With r²SCAN, we obtain for a (010)-oriented surface of lanthanum monosilicide (LaSi) (space group Cmcm) (La termination above 2 Si) a displacement of surface lanthanum atoms away from the middle of the slab of -0.31 angstrom.
Calculations on Ni2 Pt1 Te6 (space group C2/m) with r2SCAN+rVV10 yield a shortest interlayer contact of 3.46 angstrom.
With r²SCAN, we obtain for a (210)-oriented surface of cubic perovskite barium zirconate (ZrO<sub>2</sub> termination above BaO, from the bulk band edges) an E<sub>vac</sub> − E<sub>VBM</sub> of 5.40 eV.
With r2SCAN+rVV10 with HSE06 band edges, we obtain for Mg on Sc's site in ScI3 (space group R-3) (remark: further charges may be stable) a photoluminescence linewidth at 300 K for recombination of a conduction-band electron with the defect in charge state 0 of 0.47 eV.
With r²SCAN, we obtain for a (001)-oriented surface of Mg1 O6 Rh1 Sr2 (space group I4/m) (Sr<sub>2</sub>O<sub>2</sub> termination above MgRhO<sub>4</sub>) a work function of 4.17 eV.
With r2SCAN with HSE06 band edges, we obtain for a F substitutional on S (F<sub>S</sub>) in Hg1 Mg3 S4 (space group P-43m) (in the growth that favours it most) a formation energy E<sub>f</sub> of the defect with charge +1 for a Fermi level at the top of the valence band of -0.25 eV, a formation energy E<sub>f</sub> of the defect with charge 0 for a Fermi level at the top of the valence band of 2.30 eV and a formation energy E<sub>f</sub> of the defect with charge -1 for a Fermi level at the top of the valence band of 4.25 eV.
With r²SCAN, we obtain for a (010)-oriented surface of Ba1 O14 P4 Rh2 (space group P-1) (half a layer of Ba termination above O) an unoccupied surface-state position below the conduction band edge of 1.09 eV and a scalar surface stress ½ Tr f (positive if tensile) of 0.2 N/m.
Calculations on a neutral P vacancy in CoPdP (space group P4/nmm) (P-rich) with r²SCAN yield an unrelaxed defect formation energy of 3.30 eV and a total magnetic moment change ΔM of 0.0 Bohr magnetons.
With r2SCAN with HSE06 band edges, we obtain for a H interstitial defect (H<sub>i</sub>) in O6 Si2 Zr1 (space group C2/c) (in the growth that favours it most) (remark: further charges may be stable) an energy of defect formation with the Fermi level at the gap centre of 1.03 eV.
With r2SCAN with HSE06 band edges, we obtain for a Pm substitutional on Sr (Pm<sub>Sr</sub>) in O8 Sr6 Zr1 (space group Fm-3m) (remark: further charges may be stable) a number of unpaired electrons outside 4f shells in charge state +1 of 0.00 and a number of unpaired electrons outside 4f shells in charge state 0 of 1.
Calculations on a Ga–Ni defect pair (Ga<sub>Si</sub>–Ni<sub>i</sub>) in silicon (Si) with HSE (remark: shallow levels aren't counted) yield an upper limit of the stable charge-state range of 0 e and a lowest stable q of -1 e.
Calculations on Al on Si's site in BaSiO3 (space group P212121) with HSE yield an ε(+1/0) − E<sub>v</sub> of 1.09 eV, an E<sub>c</sub> − ε(+1/0) of 5.30 eV, an ε(0/-1) − E<sub>v</sub> of 1.32 eV and an E<sub>c</sub> − ε(0/-1) of 5.07 eV.